First-principles data

At the DFT (PBE) level, ordered InSb0.75As0.25 in P-43m shows an energy of mixing from InAs and InSb in the F-43m structure of 15.01 meV/atom.
According to DFT (PBE), In4SbAs3 in P-43m has an energy of mixing from InAs and InSb in the F-43m structure of 17.28 meV/atom.